Q: What does HSE06 on r2SCAN geometries give for an In atom (bonded to 6 O; 3.76 Å from the defect) at interstitial H (charge +1; as a hydroxyl; nearest metals In at 2.6 Å, Zn at 2.6 Å, In at 2.7 Å, In at 2.7 Å and In at 3.0 Å) in amorphous In-Zn oxide (In:Zn = 2:1) (remark: such values missed their lab check, which had only other elements; a learned potential made the glass; includes a lasting rearrangement of the glass)?
A: The ¹¹⁵In quadrupolar coupling constant C_Q is -210 MHz.

Q: What does r²SCAN give for P substituting for Al at the coincidence interface of Al-terminated θ-CuAl2(001) with Ti(0001) (Al site, d = 0.4 Å from interface, 1.08 nm²/solute atom, surface cells 3:15, twist θ = 15°, ε(Ti) = 0.1% and -3.6%) (remark: not checked against measurements; an idealized interface, with no sites tried inside the Ti; the partner has distorted; may depend strongly on the coverage; the host has moments that may be an artifact; the interface was relaxed in a higher electronic state)?
A: The energy of the segregated solute minus that of the solute on a substitutional site in bulk CuAl₂ is -1.22 eV.

Task: estimate the ωB97X-D3(BJ) result for the gas-phase abstraction Ir(cod)Cp + H → Ir(cyclo[CH2CH2CHCHCH2CHCHCH])Cp + H2 (cod: 1,5-cyclooctadiene).
Answer: charge on Ir in the first product from Hirshfeld population analysis 0.19 e, length of the new H-H bond in the second product 0.76 Å and H–H Mayer bond order (newly formed bond, second product) 1.00

Q: What does r2SCAN with semicore states give for an O atom (bonded to 1 In and 3 Zn at 1.97 to 2.22 Å) in amorphous InZnO_x (In/Zn = 1/3) (pristine structure from quench run 5) (remark: such values missed their lab check; a learned potential made the glass)?
A: The ¹⁷O quadrupolar coupling constant C_Q is -2.08 MHz.